Calculated properties

The etch step *Ga + *AsH2 + HF(g) → *Ga-F + AsH3(g) (HF turning AsH2 into AsH3, with its F going to Ga; once the site has reacted with 2 HF) on (110) face of In0.5Ga0.5As with no preadsorbed species (in-plane cell area of 1.46 nm²) was studied in r²SCAN+rVV10 (remark: the alloy is an ordered stand-in; the saddle covers only a later part of the step; charges from the smooth valence density), where its QTAIM charge of the reacting As atom in the transition state equals 0.27 e, its QTAIM charge of the reacting In atom in the transition state equals 0.95 e, its QTAIM charge of the reacting Ga atom in the transition state equals 1.20 e, its QTAIM charge of the reacting F atom in the transition state equals -0.73 e and its QTAIM charge of the reacting H atom in the transition state equals 0.43 e.